DFT results

We ran r²SCAN on Sr2FeReO6 (space group I4/m) (remark: doubtful) and found that its density of states within about 0.2 eV of the Fermi level is 0.248 states/eV per atom, its spin polarisation near the Fermi level is -100 % and its largest spin moment on one atom is 3.851 μB.
We ran HSE on a (100)-oriented TiZrAs2Te2 surface (space group Imm2) (3.6 Å slab) and found that its theoretical smallest direct gap is 0.418 eV.
We ran optB88-vdW on V_La⁰ in La2Ir3Ga intermetallic (space group R-3m) (periodic cell with 24 atoms) and found that its density of states within about 0.4 eV of the Fermi level is 0.571 states/eV per atom.
When a (11-20) slab of TiW6 intermetallic (space group R-3) (17.6 Å slab) is calculated with r²SCAN, the density of states within about 0.2 eV of the Fermi level is 0.620 states/eV per atom.
We ran GGA-PBEsol on a (110) slab of RuPdAs (ruthenium palladium arsenide) (space group F-43m) (6.1 Å slab) and found that its work function is 4.89 eV.
When a (0001) slab of IrPt3Sb8 (iridium platinum antimonide) (space group R-3) (11.2 Å slab) is calculated with MS-B86bl (remark: doubtful: it includes the strain energy of another functional's geometry), the surface energy is 1.04 J/m2.
We ran SCAN0 on SnMg4GeO8 (space group F-43m) and found that its theoretical band gap is 5.76 eV.
When V_Nb⁰ in ZrTi4NbN6 (zirconium titanium niobium nitride) (space group P3m1) (48-atom supercell, referenced to the pure elements) is calculated with GGA-PBEsol, the formation energy is 1.71 eV.